Calculated properties

- Ca-Zr co-doped wurtzite AlN with 16.7% Ca and 16.7% Zr on the cation sites, (0001) film, equibiaxial strain +3%, one SQS realization (Al32Ca8Zr8N48), lowest unconstrained path found for polarization switching in 48 f.u.: r2SCAN (remark: not checked against measurements) switching barrier 34.3 meV per formula unit
- Y-doped polar orthorhombic HfO2 (Pca2₁) with Y on 6.25% of cation sites and charge-compensating vacancies on 1.56% of O sites, (111) layer under equibiaxial strain of -3%, one Hf30Y2O63 special quasi-random cell, domain-wall-free switching through Pbcm with oxygen displaced across the cation layers: LDA (remark: not checked against measurements) switching barrier 138.8 meV per formula unit, energy of the reversed state relative to the start, with the dopants left in place 11.1 meV per formula unit, spontaneous polarization (half the charge switched along c) 66.5 μC/cm²